First-principles data

compound, symmetry, system, functional, result
Sc₂VAsO₈, "I-4, no. 82", "+2% uniaxial strain along [001], other dimensions held", rSCAN, calculated smallest direct gap 3.107 eV
Cd₂AlIn₃Se₈, "R-3m, no. 166", -, MACE-MPA-0+D3(BJ) (machine-learned potential), lowest q = 0 optical phonon frequency ν_opt (minus sign if imaginary) 29.44 1/cm
VCrGaC, "P-3m1, no. 164", -, DFT-LDA, E_form -0.41 eV per atom
rock salt ZnPo, -, -, PET-MAD-S 1.6 (machine-learned potential), bulk modulus B_0 54 GPa
TiCo₆Ge₆, "P6/mmm, no. 191", -2% uniaxial strain along [11-20], r2SCAN meta-GGA, V/N 12.5 A^3/atom
Pt3NiGe4, Pm, -, r2SCAN meta-GGA, bulk modulus B_0 156 GPa
Ti₂V₂CN₃, "Cmmm, no. 65", +1.2% uniaxial strain along [001], DFT (PBEsol), mean density of states in a window of roughly ±0.2 eV centred on E_F 0.516 states/eV per atom; total energy per atom referenced to zero strain 1.620 meV per atom; uniaxial stress (tension positive) 5.577 GPa
CaCuO₂, "Cmmm, no. 65", -1.5% biaxial strain in the (010) plane, r2SCAN meta-GGA, maximum distance from O to its first-shell neighbors 1.942 Å; strain component in the direction normal to (010) 0.538 %
Ca2NiLi3Ga4, P-4m2, -, HSE06 hybrid DFT, calculated band gap E_g 0.00 eV
InYS₂, "P2, no. 3", on the lattice of InBiS2, r2SCAN meta-GGA, calculated band gap E_g 0.00 eV
ScIr₂In, "Fm-3m, no. 225", -, HSE06 hybrid DFT, E_form -0.86 eV per atom
C₂H₇ClN₄O₅, "P2₁/c, no. 14", at 4 GPa, DFT-LDA, V/N 7.7 A^3/atom